Simulation summary

| Formula | Symmetry | System | Theory | V/N [Å^3/atom] |
|---|---|---|---|---|
| CoY2C | Immm | - | r2SCAN+rVV10 | 20 |
| Ti5ScN4 | C2/m | - | DFT-r2SCAN | 12 |
| Ni21Sn2P4.333B1.667 | Fm-3m | random solid solution | DFT-r2SCAN | 11 |
| LaxY1−xNbO4 (x = 0.5) | C2/c | random solid solution | DFT-r2SCAN | 13 |